bare, unpassivated (001) surface of the monoclinic polymorph of HfO2, C atom (bonded to 3 H and Si, and to Hf of the surface) of intact adsorbed SiMe3(NHSiMe3), adsorption density 0.95 nm⁻² | r2SCAN ΔSCF on r2SCAN+rVV10 geometries (remark: its lab check passed, but had no case like this; the surface is metastable, as it has a lower form; at best metastable, as a reacted form is lower; a bond of the surface opens) | C 1s core ionization energy (relative to the vacuum level of the surface with no adsorbate, calibrated using one experimental peak) 290.54 eV
reaction NiCp(NO)* → Ni(Cp)* + NO* on Ni/Si-terminated NiSi(111) precovered with 1.9 (Cp) per nm², surface cell area 1.54 nm² | rev-vdW-DF2 (remark: this method missed its lab check on clean surfaces' barriers) | activation energy (Ea) relative to the adsorbed reactant state 0.45 eV | saddle-point energy with respect to the gaseous reactant -2.17 eV